fcc Ir Σ9 (11 11 -1)/(-1-11) [1-10] asymmetric tilt GB by r²SCAN (remark: not checked against measurements) → work of separation to the crystal's plain, relaxed faces 4.16 J/m², work of cleaving the perfect crystal on the boundary's planes 5.66 J/m²
Σ11 (441)/(-2-25)[1-10] asymmetric tilt grain boundary in bcc W by r²SCAN (remark: not checked against measurements) → work of separation to the crystal's plain, relaxed faces 4.84 J/m², work of cleaving the perfect crystal on the boundary's planes 7.69 J/m²
Σ5 (430)_1/(100)_2 ATGB (rotation axis [001]) in FCC Au by r²SCAN (remark: not checked against measurements) → work of separation to the crystal's plain, relaxed faces 1.79 J/m², work of cleaving the perfect crystal on the boundary's planes 2.17 J/m²
Σ5 (430)/(100)[001] asymmetric tilt grain boundary in fluorite CoSi2 by r²SCAN (remark: not checked against measurements; may include another fault beside the boundary; a lower structure may exist) → work of separation to the crystal's plain, relaxed faces 3.68 J/m²